DFT results

Within r2SCAN+rVV10 on r2SCAN geometries, the recoil ejection of TiF from the surface of fluorinated anatase TiO2(101), with 5.2 terminal F and 5.2 bridging F per nm² (outward-normal kick to the whole TiF group incl. shared ligands, 5 Ti-O and 1 F-Ti bonds to the surface, Ti 2.80 Å below the highest atom, 1.16 nm² cell, 0 K) (remark: not checked against measurements) is found to have a single-point removal energy of neutral TiF with no geometry optimization of 18.81 eV.
A surface O atom (bonded to H and 2 Hf, and to Hf of the adsorbate; 0.2 Å above the adsorbate-free surface's top heavy atom) beside the adsorbed product of the step O-Hf(NMe2)3* + H2O → O-Hf(NMe2)2(OH)* + HNMe2 (earlier: Hf(NMe2)4 binds at O-H and loses NMe2 as HNMe2) on hydroxylated monoclinic HfO$_{2}$(001) surface (7.6 bridging OH/nm²) (adsorbed at a surface density of 0.95 × 10¹⁴ per cm²) was studied in r2SCAN+rVV10 (remark: the product may have lower forms), where its O–H bond length equals 0.97 Å, its smallest bond length d(O–Hf) equals 2.16 Å, its maximum bond distance r$_{max}$(O–Hf) equals 2.52 Å and its O–Hf bond length to the adsorbate equals 2.18 Å.
Within ωB97X-D3(BJ), the product complex of the gas-phase abstraction MoH2(EtCp)2 + OH → MoH2(cyclo[C(CHCH3)CHCHCHCH])(EtCp) + H2O (spin multiplicity 2) is found to have an entropy relative to the separated reactants at 298 K and 1 bar of -109.1 J/(mol K), a sum of Hirshfeld charges on the atoms of the first reactant of 0.18 e and a summed atomic spin populations Σρ_spin of the reactant 1 fragment of 1.00.
Within rev-vdW-DF2, Ti(cyclo[CCHCHCHCH])Cl3 adsorbed on Si/Ti-terminated C54-TiSi2(131) (axes a < b < c) (remark: an adsorbate's ring lies on the surface, and has nearly left its metal; close to its periodic image, so may depend on the cell's size; some starts fell apart, so it may be short-lived) is found to have a shortest adsorbate-to-substrate Ti–Si bond distance of 2.50 Å, a d$_{min}$(Ti_ads-Ti_surf) of 3.23 Å, a shortest adsorbate-to-substrate C–Si bond distance of 1.98 Å, a shortest adsorbate-to-substrate C–Ti bond distance of 2.29 Å, a shortest adsorbate-to-substrate Cl–Ti bond distance of 2.40 Å and a Ti–C bond length in the adsorbate of 2.37 Å.
C-doped AlSb (F-43m, 5.4×10²⁰ cm⁻³, 3.12% of Sb sites substituted) (neutral dopant repeated periodically, cell clamped at the dopant-free r2SCAN+rVV10 lattice, SO coupling ignored) was studied in DFT-r2SCAN (remark: not checked against measurements), where its energy of the VBM above the Fermi level for the undoped host at the same hole concentration, assuming rigid bands equals 0.174 eV and its electronic density of states at E$_{F}$ from the undoped band structure, held rigid with the same number of valence band holes equals 4.7e+21 per eV per cm³.
Within r2SCAN+rVV10, the reaction O-H* + MgCp2 → O-Mg(C5H5)* + CpH (first ligand exchange) on a-SiO$_{2}$ slab with a surface OH concentration of 4.1 per nm² (lateral cell size 1.45 nm²) (remark: one patch of a glass that a learned potential made; the reference surface relaxed to a lower form) is found to have a length of the newly formed Mg–O bond in the product of 1.88 Å.
Within PBEsol ΔSCF on r2SCAN geometries, a C–Ta defect pair (C$_{O}$–Ta$_{Hf}$) in ordered Hf$_{0.5}$Zr$_{0.5}$O$_{2}$ (space group Pc) (polar orthorhombic phase, Hf and Zr in alternate (001) planes, charge +3, on the O site with 2 Hf at 2.04 to 2.13 Å and 1 Zr at 2.17 Å, atom: O with 1 C at 1.51 Å, 1 Ta at 2.05 Å, 1 Zr at 2.35 Å and 1 Hf at 2.65 Å, 1.5 Å from the defect) (remark: such values missed their lab check) is found to have an oxygen 1s core-electron binding energy minus its value at the same site in the defect-free lattice of 2.17 eV and an O 1s core-level binding energy shift relative to the average over O sites in the perfect crystal of 1.94 eV.
A surface Si atom (bonded to 4 N, and to O of the adsorbate; 1.6 Å below the adsorbate-free surface's top heavy atom) beside intact adsorbed MeOH on a-Si$_{3}$N$_{4}$ with 4.3 F/nm² and 4.3 NH/nm² (adsorbed at a surface density of 0.86 × 10¹⁴ per cm²) was studied in r2SCAN on r2SCAN+rVV10 geometries (remark: one small patch, and a learned potential made the glass; the surface is metastable, as it has a lower form), where its initial-state Bader charge of Si (no core hole) equals 3.07 e and its Q$_{Bader}$ of Si (final state, incl. core-hole charge) equals 2.92 e.
An Al–N defect pair (Al$_{Ga}$–N$_{i}$) in GaN (defect charge +1, Cs point symmetry) was studied in RPBE at r2SCAN's lattice, where its bond length r(N–N) in the defect center equals 1.275 Å and its average Al–N bond length over 4 bonds to the defect Al equals 1.867 Å.
Within r2SCAN+rVV10, the (10-10) surface of hexagonal (P-3m1) La2O3 (with water at a chemical potential of -1.0 eV from a free molecule's energy at 0 K, lowest termination found) (remark: this method missed its lab check) is found to have a γ$_{surf}$ of 0.53 J m⁻².
Within PBEsol (partly with r2SCAN force constants) + T-matrix and Boltzmann transport, Co on Zn's site in ZnInGaO4 (space group R3m) (ordered model, neutral, 3 unpaired electrons, 1e20 defects/cm³, averaged over directions) (remark: the same calculation in r2SCAN missed its lab check; leaves out scattering by the defect's spin or reorientation; the real, disordered material conducts heat much less well; sensitive to a small gap between the defect's levels) is found to have a lattice thermal conductivity κ$_{L}$ at 200 K of 39.1 W/(m K), a lattice thermal conductivity κ$_{L}$ at 400 K of 15.7 W/(m K) and a lattice thermal conductivity κ$_{L}$ at 600 K of 9.88 W/(m K).
A Br atom (in Br4Ti; bonded to Ti, and to 3 Mo of the surface; one of 2 alike) of reacted TiBr4 (split into Br2Ti (on Mo) and 2 × Br (on Mo)) on bare Mo(110) slab (adsorbed at a surface density of 0.89 × 10¹⁴ per cm²) was studied in r2SCAN ΔSCF on r2SCAN+rVV10 geometries (remark: not checked against measurements; other products may be lower), where its Br 3d5/2 BE shift (after adding the work function of the surface without adsorbates, reference: Br attached to Ti in TiBr$_{4}$ vapor) equals -1.53 eV, its Br 3d5/2 BE shift, initial-state part (adsorbate-free surface WF added, reference: Br bonded to Ti in gas-phase TiBr$_{4}$) equals 0.96 eV and its electronic relaxation part of the work-function-corrected bromine 3d5/2 XPS shift vs. Br attached to Ti in TiBr$_{4}$ vapour (Φ of the adsorbate-free surface added) equals -2.49 eV.
Within DFT-r2SCAN, NbN (space group Fm-3m) (hydrostatic tensile loading) (remark: in r2SCAN the structure is unstable, or nearly so, even before it's strained) is found to have a relative volume change at 0.8% mean linear strain of 2.4 %, a relative volume change at 2% mean linear strain of 6.1 %, a relative volume change at 4% mean linear strain of 12.5 %, a relative volume change at 6% mean linear strain of 19.1 %, a relative volume change at 8% mean linear strain of 26.0 % and a relative volume change at 10% mean linear strain of 33.1 %.
Within r2SCAN on HSE06 geometries, an Al–N defect pair (Al$_{B}$–N$_{B}$) in h-BN (at the measured lattice, charge +1, spin 1/2, about C1 symmetry, nucleus: N with 3 N at 1.34 to 1.40 Å, part of the defect and with the most spin) (remark: in a test radical the isotropic part was over 25% off the all-electron value) is found to have an isotropic hyperfine parameter A$_{iso}$ of ¹⁴N of 51.1 MHz and an axial part b of the ¹⁴N hyperfine interaction (A∥ = a$_{iso}$ + 2b) of 31.2 MHz.
Within HSE06-D3(BJ)//r2SCAN+rVV10, the reaction Si-H* + Ti(NMe2)4 → Si-Ti(NMe2)3* + HNMe2 (ligand exchange on a hydrogen-ended surface) on Si(111) with all top-layer Si atoms singly H-terminated (lateral cell size 1.15 nm²) (remark: its k-points omit Γ, so the gap may be too wide) is found to have a computed initial band gap E$_{g}$ of the thin slab with its surface states of 1.85 eV, a vacuum-referenced highest occupied level of the unreacted slab of -5.28 eV, a vacuum-referenced LUMO level of the slab prior to the reaction of -3.43 eV, a computed electronic gap of the thin slab model with its surface states following the reaction and release of any volatile product of 1.84 eV, a highest occupied orbital energy E$_{HOMO}$ of the reacted slab (vacuum level at zero, any gaseous product desorbed) of -4.20 eV and a lowest unoccupied energy level of the product slab with respect to vacuum, without any gaseous by-product of -2.36 eV.
InAlP2 (P-4m2) with Sn on 12.5% of the Al sites (1.4×10²¹ cm⁻³) (ordered alloy, periodic array of neutral dopants, at the undoped r2SCAN lattice, no spin-orbit coupling) was studied in TASK on r2SCAN geometries (remark: not checked against measurements; its carriers are neither clearly free nor bound), where its energy of the conduction valley at 0.21 of the way from Γ to Z relative to the band edge in the undoped host equals 0.108 eV, its doping-induced change in the energy of the conduction valley at 0.21 of the way along Γ→Z relative to the CBM equals -0.048 eV, its undoped-host energy of the conduction-band valley at R measured from the conduction band minimum equals 0.102 eV and its doping-induced change in the energy of the R-point electron valley above the conduction band edge equals 0.054 eV.
Substitutional Co on the Al site (Co$_{Al}$) in α-Al$_{2}$O$_{3}$ (space group R-3c) (charge -2, spin 1, about C3 symmetry, nucleus: Co with 6 O at 2.04 to 2.18 Å, part of the defect and with the most spin) was studied in DFT-HSE06 (remark: not checked against measurements), where its ⁵⁹Co nuclear quadrupole coupling constant equals 5.52 MHz and its η equals 0.00.
Substitutional Ti (Ti$_{C}$) in C (space group Fd-3m) (charge +1, spin 1/2, about C1 symmetry, nucleus: C with 4 C at 1.48 to 1.57 Å, 2.68 Å from the atom with the most spin) was studied in r2SCAN on HSE06 geometries (remark: in a test radical the isotropic part was over 25% off the all-electron value), where its A$_{iso}$(¹³C) equals 7.08 MHz and its ¹³C anisotropic hyperfine parameter b (A∥ = a + 2b) equals 0.55 MHz.
Within rev-vdW-DF2, the reaction C2H4* → CH2CH* + H* on Al-terminated D023-ZrAl3(110) (remark: this method missed its lab check) is found to have a forward activation barrier from the adsorbed reactant of 1.25 eV and a transition-state energy relative to the gas-phase reactant of 0.22 eV.
Within DFT-PBEsol, wurtzite AlN with Ca on 16.7% of the cation sites and Zr on 16.7% of the cation sites ((0001) film at +2% biaxial strain, one quasi-random Al32Ca8Zr8N48 cell, uniform polarization reversal through the layered hexagonal structure) (remark: not checked against measurements) is found to have a barrier height for polarization switching of 159.6 meV per formula unit, an end-point energy difference of the switching path (final minus initial) at fixed dopant arrangement of -16.8 meV per formula unit and a half the switched polarization along c of 97.5 μC/cm².
Substitutional Sn on the Se site (Sn$_{Se}$) in ordered GeSe$_{0.25}$S$_{0.75}$ (space group P-1) (ordered phase of the alloy) was studied in DD-RSH-CAM (remark: this charge state isn't settled), where its shortest Sn–Ge bond length, q = +4 equals 2.74 Å, its magnitude of the Sn displacement from its lattice site for defect charge +4 equals 1.78 Å, its shortest Sn–Ge bond length, q = 0 equals 2.69 Å, its magnitude of the Sn displacement from its lattice site for defect charge 0 equals 0.20 Å, its shortest Sn–Ge bond length, q = -2 equals 2.66 Å and its magnitude of the Sn displacement from its lattice site for defect charge -2 equals 0.10 Å.
Within DFT-r2SCAN, an H atom (neighbours Ga at 1.63 Å (which has 3 O), Zn at 1.87 Å (3 O); nearest O at 2.77 and 2.81 Å) at an O vacancy holding one H (charge 0; as H on metal; the missing O was bonded to 2 Ga and 1 Zn; nearest metals Zn at 1.7 Å, Ga at 1.8 Å, Ga at 2.2 Å, Zn at 3.8 Å and Zn at 3.8 Å) in amorphous Ga-Zn oxide (Ga:Zn = 2:1) (remark: not checked against measurements; a learned potential made the glass; the structure isn't a minimum in HSE06; it may ionize in a larger cell; this form is never the stable one in HSE06) is found to have a ¹H a$_{iso}$ of 33.9 MHz, a ¹H HFCC (smallest-magnitude principal component) of 30.6 MHz, a principal value of A(¹H) with the second-largest magnitude of 31.6 MHz and a ¹H HFCC (largest-magnitude principal component) of 39.6 MHz.
Within DFT-r2SCAN, wurtzite AlN with Ga on 4.17% of the cation sites and Lu on 4.17% of the cation sites (stress-free, one quasi-random Al44Ga2Lu2N48 cell, uniform polarization reversal through the layered hexagonal structure) (remark: not checked against measurements) is found to have a barrier height for polarization switching of 239.6 meV per formula unit, an end-point energy difference of the switching path (final minus initial) at fixed dopant arrangement of 0.8 meV per formula unit and a half the switched polarization along c of 131.8 μC/cm².
Within r2SCAN+rVV10, a W interstitial defect (W$_{i}$) in Bi$_{3}$SbTe$_{6}$ (space group R-3m) (ordered phase of the alloy) is found to have a shortest W–Te bond length, q = +3 of 2.81 Å and a shortest W–Sb bond length, q = +2 of 2.74 Å.
Within PBEsol on HSE06 geometries, a Hf–Y defect pair (Hf$_{Al}$–Y$_{Al}$) in AlN (charge -1, spin 1, about Cs symmetry, nucleus: Y with 5 N at 2.18 to 2.97 Å, part of the defect, 2.92 Å from the atom with the most spin) is found to have a spin-up minus spin-down electron count in the atom's Voronoi cell of 0.353 electrons.
An ordered monolayer of C6H6O (R-OH → RO* + H*, R = phenyl, H* on a surface anion) on bare tetragonal SrTiO3(001), SrO-ended (2.2 molecules per nm², 2 per cell) was studied in optB88-vdW on rev-vdW-DF2 geometries (remark: this kind of calculation missed its lab check; such changes were mostly too negative), where its surface-dipole contribution to the work function change on coating (vacuum-level step, no band bending) equals 1.70 eV.
Within DFT-r2SCAN, an O atom (bonded to 1 Ga and 3 Zn; 3.67 Å from the defect) at interstitial H (charge -1; as a hydroxyl; nearest metals Zn at 2.3 Å, Zn at 2.5 Å, Zn at 2.5 Å, Zn at 2.6 Å and Zn at 2.9 Å) in non-crystalline In–Ga–Zn oxide with [In]:[Ga]:[Zn] = 1:1:4 (remark: not checked against measurements; a learned potential made the glass; metals trap two of the electrons, and in HSE06 such forms are almost never as stable as charge +1; includes a lasting rearrangement of the glass; without the cell's charged background, about 0.2 eV higher per unit of positive charge; with the core hole its sign may differ) is found to have an initial-state O 1s core-level shift (CLS) from the mean O binding energy in the defect-free film of 0.60 eV and an initial-state O 1s core-level shift (CLS) from the same atom's binding energy in the pristine structure of 0.11 eV.
The recoil ejection of AlF2 from the surface of initially bare Al(110), then modified (added F: 4.4 per nm²) (kick along the outward normal to the group AlF2 as a whole, which has 2 Al-F bonds to the surface and whose Al lies 1.43 Å below the highest atom, 0.90 nm² cell at 0 K) was studied in r2SCAN molecular dynamics (remark: this method missed its lab check on differences between elements' cohesive energies; the threshold for a recoil of one of its atoms alone could be quite different), where its minimum recoil kinetic energy needed to escape the surface equals 8.89 eV and its threshold recoil energy divided by the unrelaxed removal energy equals 2.00.
Within DFT-r2SCAN, a hydroxyl's H at interstitial H (charge -1; with two electrons trapped on metals) in amorphous In-Zn-O with In:Zn = 1:3 (remark: such values missed their lab check, which had only other elements; a learned potential made the glass; most sites may ionize in a larger cell; most sites include a lasting rearrangement of the glass; most sites are probably less stable than at charge +1) is found to have a magnitude of the ²H quadrupole coupling constant C_Q (e²qQ/h), mean of 7 sites whose O bonds to 3 Zn of 0.235 MHz.
Within DFT-HSE06, substitutional Al on the C site (Al$_{C}$) in 4H-SiC (space group P6$_{3}$mc) (C_k site, net magnetic moment 2 μB when the charge is +3 and 1 μB when it is +2) (remark: the spin is unsure; the same atoms are lower as another defect) is found to have a (3+/2+) thermodynamic transition level above the valence band edge of 0.65 eV and a (3+/2+) thermodynamic transition level below the conduction band edge of 2.49 eV.
Within RPBE//rev-vdW-DF2, the reaction Ir(cod)(Cp)* → Ir(cyclo[CCH2CH2CHCHCH2CH2CH])(Cp)* + H* on Ir(211) precovered with 7.7 CO per nm² (1.82 nm² cell, cod: 1,5-cyclooctadiene) (remark: any barrier to entering the layer is left out) is found to have a transition-state energy relative to the gas-phase reactant of 2.22 eV.
a threefold-coordinated Si atom (neighbors Ge, O and Si) with Cl added near the interface of HfO$_{2}$/SiO$_{2}$ on Si$_{0.5}$Ge$_{0.5}$(001) biaxially strained to match Si (lower Si$_{0.5}$Ge$_{0.5}$ (001) face against SiO$_{2}$, interface 4, 0.4 Å into Si$_{0.5}$Ge$_{0.5}$) was studied in DFT-r2SCAN (remark: one site in one model; the site was built around H, so may be tight; a lower structure may be missing; not checked against measurements), where its ΔE(passivation) with Cl$_{2}$ molecules as the source or sink of atoms, for ε$_{F}$ at midgap in Si$_{0.5}$Ge$_{0.5}$ (negative values exothermic) equals -3.19 eV and its ΔE$_{pass}$ for HCl → 1/2 H$_{2}$ passivation (exothermic < 0), E$_{F}$ at midgap of Si$_{0.5}$Ge$_{0.5}$ equals -2.22 eV.